Computed values

At the r2SCAN molecular dynamics level, one impact of a neutral 25 eV Ar atom on uncovered Cu(111) substrate (normal incidence, impact line 0.71 Å from one top Cu atom and 1.90 Å from another top Cu atom, slab at 0 K) (remark: one trajectory, not a mean) shows a kinetic energy of the atoms remaining in or on the target in the last MD frame (542 fs) of 4.38 eV, a net potential energy gained by the end of the 542 fs simulation of 4.22 eV and a final energy loss to the surrounding solid through damping after 542 fs of 11.40 eV. At the r2SCAN molecular dynamics level, one impact of a neutral 50 eV Ar atom on fluorinated monoclinic HfO2(-111), with 18.3 F per nm², after 4.6 exchanges per nm² of O for 2 F (incident along the normal, on a line that passes 0.85 Å from F 2.1 Å below the top and 1.61 Å from Hf 2.9 Å below the top, slab at 0 K) (remark: one trajectory, not a mean) shows a kinetic energy of the atoms remaining in or on the target in the last MD frame (430 fs) of 12.82 eV, a net potential energy gained by the end of the 430 fs simulation of 14.51 eV and a final energy loss to the surrounding solid through damping after 430 fs of 21.42 eV.